PBEsol predicts that CuMn2InS4 [I-42m] has a formation enthalpy of -0.54 eV atom⁻¹.